Simulation summary

Q: What does DFT (PBE) give for Mg3SnO4 (C2/m)?
A: The energy of formation is -2.10 eV/atom.